Crystal & Case & Functional & Remark & Result \\
\hline
the reaction N2H4* → NH2NH* + H* on Ru(10-15) precovered with 2.2 tmm per nm² & 1.35 nm² cell, tmm: trimethylenemethane & rev-vdW-DF2 & this method missed its lab check on clean surfaces' barriers; the layer rearranges into a lower form than its reference; the layer has a lower arrangement that the search missed; counts from the reactant's rearranged layer; the search may have missed a lower arrangement of the layer & forward activation barrier from the adsorbed reactant 0.60 eV; E$_{a}$ of the reverse step, with the products adsorbed apart as the reference 1.13 eV \\
reaction Mo(CH2CHCH2)Cp(CO)2* → Mo(CH2CHCH2)Cp(CO)* + CO* on Mo(321) precovered with 1.8 CH2CHCH2 per nm² & in-plane cell area 1.67 nm² & rev-vdW-DF2 & this method missed its lab check on clean surfaces' barriers; the layer rearranges into a higher form than its reference, and a lower one may exist; an adsorbate's ring lies on the surface, and has nearly left its metal; the search may have missed a lower arrangement of the layer & forward activation barrier from the adsorbed reactant 0.42 eV \\
splitting of surface-bound SiH$_{2}$Cl$_{2}$ into surface-bound SiH$_{2}$Cl and one chlorine adatom on the Si termination of C54-TiSi$_{2}$(111) precovered with CH$_{3}$CH(CH$_{3}$)O at an areal density of 4.4 nm⁻² & in-plane cell area 1.36 nm² & rev-vdW-DF2 & this method missed its lab check on clean surfaces' barriers; the surface itself rearranges; the layer rearranges into a lower form than its reference; an adsorbed state may be short-lived; the layer has a lower arrangement that the search missed; counts from the reactant's rearranged layer; the top may be too high, as its layer is in a higher form than the reactant's; the search may have missed a lower arrangement of the layer; getting through the layer probably has a higher barrier & forward activation barrier from the adsorbed reactant 1.24 eV \\
the reaction AlClI3* → AlClI2* + I* on Al/Cu-terminated η2-CuAl(001) (axes b < c < a) & - & rev-vdW-DF2 & this method missed its lab check & forward activation barrier from the adsorbed reactant 0.01 eV \\
CH$_{3}$CH(CH$_{3}$)O(a) → CH$_{3}$CHCH$_{3}$(a) + O(a) on TiN(100)-N/Ti & - & r2SCAN+rVV10//rev-vdW-DF2 & the same calculation in rev-vdW-DF2 missed its lab check & forward activation barrier from the adsorbed reactant 1.75 eV \\
surface reaction SiHI$_{3}$(a) → SiI$_{3}$(a) + H(a) on the Si termination of hexagonal MoSi$_{2}$(10$\bar{1}$1) & - & r2SCAN+rVV10//rev-vdW-DF2 & the same calculation in rev-vdW-DF2 missed its lab check; the saddle is mainly another motion than the bond's breaking; further bonds break past the saddle & forward activation barrier from the adsorbed reactant 0.19 eV; E$_{TS}$ relative to the gas-phase reactant -0.52 eV \\
Hf(NH$_{2}$)I$_{3}$(a) → Hf(NH)I$_{3}$(a) + H(a) on HfN(100)-Hf/N & - & r2SCAN+rVV10//rev-vdW-DF2 & the same calculation in rev-vdW-DF2 missed its lab check & forward activation barrier from the adsorbed reactant 1.38 eV \\
loss of one H atom from adsorbed HCOOH to the Rh(100) surface, leaving HCOO* and H* & - & RPBE//rev-vdW-DF2 & - & forward activation barrier from the adsorbed reactant 0.46 eV; E$_{TS}$ relative to the gas-phase reactant 0.30 eV \\